Calculated properties

Q: What does DFT-r2SCAN give for RhAuZn<sub>2</sub> (space group P4/mmm)?
A: The Rh 4d PDOS per atom integrated over occupied states is 8.8, the DOS-weighted average of E − E<sub>F</sub> over occupied Rh 4d states is -2.40 eV, the Au 5d PDOS per atom integrated over occupied states is 9.8, the DOS-weighted average of E − E<sub>F</sub> over occupied Au 5d states is -5.26 eV, the Zn 3d PDOS per atom integrated over occupied states is 10 and the DOS-weighted average of E − E<sub>F</sub> over occupied Zn 3d states is -7.52 eV.

Task: estimate the r2SCAN+U result for SrMoF<sub>5</sub> (space group C2/c).
Answer: Mo 4d PDOS per atom integrated over occupied states 3.8, centroid of the occupied Mo 4d PDOS (E<sub>VBM</sub> = 0) -2.56 eV, F 2p PDOS per atom integrated over occupied states 5.7 and centroid of the occupied F 2p PDOS (E<sub>VBM</sub> = 0) -4.27 eV

Q: What does DFT-r2SCAN give for ScHfFeCu (space group P4mm)?
A: The Sc 3d PDOS per atom integrated over occupied states is 1.9, the DOS-weighted average of E − E<sub>F</sub> over occupied Sc 3d states is -1.74 eV, the Hf 5d PDOS per atom integrated over occupied states is 3.2, the DOS-weighted average of E − E<sub>F</sub> over occupied Hf 5d states is -2.32 eV, the Fe 3d PDOS per atom integrated over occupied states is 7.0 and the DOS-weighted average of E − E<sub>F</sub> over occupied Fe 3d states is -1.55 eV.

Q: What does r2SCAN+rVV10 give for C<sub>13</sub>H<sub>14</sub>O<sub>3</sub>S (space group P-1)?
A: The C 2p PDOS per atom integrated over occupied states is 2.7, the centroid of the occupied C 2p PDOS (E<sub>VBM</sub> = 0) is -5.14 eV, the H 1s PDOS per atom integrated over occupied states is 0.6, the centroid of the occupied H 1s PDOS (E<sub>VBM</sub> = 0) is -5.67 eV, the O 2p PDOS per atom integrated over occupied states is 4.4 and the centroid of the occupied O 2p PDOS (E<sub>VBM</sub> = 0) is -5.13 eV.

Q: What does DFT-r2SCAN give for W4Cr3 (space group I4/mmm)?
A: The W 5d PDOS per atom integrated over occupied states is 4.9, the DOS-weighted average of E − E<sub>F</sub> over occupied W 5d states is -3.00 eV, the Cr 3d PDOS per atom integrated over occupied states is 5.1 and the DOS-weighted average of E − E<sub>F</sub> over occupied Cr 3d states is -2.34 eV.

Q: What does DFT-r2SCAN give for cadmium germanium nitride (space group I-42d)?
A: The Cd 4d PDOS per atom integrated over occupied states is 10, the centroid of the occupied Cd 4d PDOS (E<sub>VBM</sub> = 0) is -7.24 eV, the Ge 4s PDOS per atom integrated over occupied states is 1.0, the centroid of the occupied Ge 4s PDOS (E<sub>VBM</sub> = 0) is -10.75 eV, the Ge 4p PDOS per atom integrated over occupied states is 1.3 and the centroid of the occupied Ge 4p PDOS (E<sub>VBM</sub> = 0) is -4.32 eV.

Q: What does r2SCAN+rVV10 give for PtS<sub>4</sub>F (space group P-1)?
A: The Pt 5d PDOS per atom integrated over occupied states is 8.6, the centroid of the occupied Pt 5d PDOS (E<sub>VBM</sub> = 0) is -2.74 eV, the S 3p PDOS per atom integrated over occupied states is 3.8, the centroid of the occupied S 3p PDOS (E<sub>VBM</sub> = 0) is -3.96 eV, the F 2p PDOS per atom integrated over occupied states is 5.2 and the centroid of the occupied F 2p PDOS (E<sub>VBM</sub> = 0) is -5.86 eV.

Q: What does DFT-r2SCAN give for Hg2Ge2AsP3 (space group C2)?
A: The Hg 5d PDOS per atom integrated over occupied states is 9.9, the centroid of the occupied Hg 5d PDOS (E<sub>VBM</sub> = 0) is -7.33 eV, the Ge 4s PDOS per atom integrated over occupied states is 1.3, the centroid of the occupied Ge 4s PDOS (E<sub>VBM</sub> = 0) is -10.12 eV, the Ge 4p PDOS per atom integrated over occupied states is 2.4 and the As 4s PDOS per atom integrated over occupied states is 1.7.

Task: estimate the DFT-r2SCAN result for V<sub>2</sub>W<sub>3</sub>Cr<sub>2</sub> (space group R-3m).
Answer: V 3d PDOS per atom integrated over occupied states 3.8, DOS-weighted average of E − E<sub>F</sub> over occupied V 3d states -1.81 eV, W 5d PDOS per atom integrated over occupied states 5.0, DOS-weighted average of E − E<sub>F</sub> over occupied W 5d states -2.72 eV, Cr 3d PDOS per atom integrated over occupied states 5.2 and DOS-weighted average of E − E<sub>F</sub> over occupied Cr 3d states -1.84 eV

Task: estimate the r2SCAN+rVV10 result for C22H24S2 (space group P-1).
Answer: C 2p PDOS per atom integrated over occupied states 3.1, H 1s PDOS per atom integrated over occupied states 0.7, centroid of the occupied H 1s PDOS (E<sub>VBM</sub> = 0) -5.69 eV, S 3p PDOS per atom integrated over occupied states 4.0 and centroid of the occupied S 3p PDOS (E<sub>VBM</sub> = 0) -4.08 eV

Q: What does DFT-r2SCAN give for Ni4Ga3Si (space group R3)?
A: The Si 3p PDOS per atom integrated over occupied states is 2.9 and the DOS-weighted average of E − E<sub>F</sub> over occupied Si 3p states is -5.03 eV.

Task: estimate the DFT-r2SCAN result for zircon-type scandium orthoarsenate (space group I4<sub>1</sub>/amd).
Answer: Sc 3d PDOS per atom integrated over occupied states 1.1, centroid of the occupied Sc 3d PDOS (E<sub>VBM</sub> = 0) -2.71 eV, As 4s PDOS per atom integrated over occupied states 0.5, centroid of the occupied As 4s PDOS (E<sub>VBM</sub> = 0) -8.13 eV, As 4p PDOS per atom integrated over occupied states 1.2 and centroid of the occupied As 4p PDOS (E<sub>VBM</sub> = 0) -4.57 eV

Q: What does r2SCAN+U give for CoRhNbO<sub>6</sub> (space group P4<sub>2</sub>nm)?
A: The O 2p PDOS per atom integrated over occupied states is 4.8 and the DOS-weighted average of E − E<sub>F</sub> over occupied O 2p states is -3.97 eV.

Task: estimate the r2SCAN+rVV10 result for Ba<sub>2</sub>InAsTe<sub>5</sub> (space group Cmc2<sub>1</sub>).
Answer: As 4s PDOS per atom integrated over occupied states 1.9, centroid of the occupied As 4s PDOS (E<sub>VBM</sub> = 0) -10.27 eV, As 4p PDOS per atom integrated over occupied states 2.9, centroid of the occupied As 4p PDOS (E<sub>VBM</sub> = 0) -3.50 eV, Te 5s PDOS per atom integrated over occupied states 1.8 and centroid of the occupied Te 5s PDOS (E<sub>VBM</sub> = 0) -10.23 eV

Task: estimate the DFT-r2SCAN result for TiV<sub>3</sub> (space group Fm-3m).
Answer: Ti 3d PDOS per atom integrated over occupied states 3.0, DOS-weighted average of E − E<sub>F</sub> over occupied Ti 3d states -1.56 eV, V 3d PDOS per atom integrated over occupied states 3.9 and DOS-weighted average of E − E<sub>F</sub> over occupied V 3d states -1.62 eV

Q: What does DFT-r2SCAN give for titanite-type CaSi<sub>2</sub>O<sub>5</sub>?
A: The Si 3p PDOS per atom integrated over occupied states is 0.9, the centroid of the occupied Si 3p PDOS (E<sub>VBM</sub> = 0) is -5.44 eV, the O 2p PDOS per atom integrated over occupied states is 5.2 and the centroid of the occupied O 2p PDOS (E<sub>VBM</sub> = 0) is -3.13 eV.